Calculated properties

According to HSE06, an O vacancy in a stack of amorphous Al2O3 sandwiched between W(110) electrodes, with an excess of 6.2 O per nm² (5.7 Å from the electrode's outer plane at interface 2, in the amorphous Al2O3, at a site bonded to 3 Al, 8.8×10¹³ per cm²) (remark: one site in one model) has a charge state at the electrode Fermi level of 0.00 e, an electron transfer to the electrode from the defect (QTAIM/Bader), number of electrons of 0.01 and a minimum Al–Al separation across the vacancy of 2.89 angstrom.
At the r²SCAN level, Cl on O's site in a stack of amorphous HfO2 between TiN(001) electrodes (8.5 Å from the electrode's outer plane at interface 1, in the amorphous HfO2, at a site bonded to 3 Hf, 8.6×10¹³ per cm²) (remark: one site in one model) shows a charge state at the electrode Fermi level of 1 e, an electron transfer to the electrode from the defect (QTAIM/Bader), number of electrons of 0.46, a chlorine Bader charge of -0.72 e and a nearest-neighbour distance of the Cl atom (Cl–Hf) of 2.540 angstrom.
According to LAK, H substituting for O in a stack of a-HfO2 and a-SiO2 between TiN(001) electrodes, with 1.7 extra O per nm² (10.9 Å from the electrode's outer plane at interface 1 (with the amorphous HfO2) and 1.3 Å from the boundary between the oxides, in the amorphous HfO2, at a site bonded to 3 Hf, 8.6×10¹³ per cm²) (remark: one site in one model; another charge is nearly as low) has a charge state at the electrode Fermi level of -1 e.